Simulation summary

crystal, space group, method, result
InSc2AlN4, P3m1, GGA-PBE, hole effective mass m_h* harmonically averaged over directions 0.806 mₑ; arithmetic mean of the Voigt and Reuss shear moduli 55.71 GPa; Young's modulus (Voigt–Reuss–Hill average) 148.0 GPa; second-order elastic constant C11 226.1 GPa; second-order elastic constant C12 110.5 GPa
In3Al2As3P2, R3m, GGA-PBE, hole effective mass m_h* harmonically averaged over directions 0.102 mₑ